First-principles data

At the r²SCAN with semicore states level, an O atom (bonded to 4 Ga at 1.88 to 2.17 Å) in a-InGaO (In:Ga = 1:5) (melt-quench model no. 5, without defects) (remark: such values missed their lab check; a learned potential made the glass) shows a ¹⁷O quadrupole coupling constant (C_Q) of -2.03 MHz.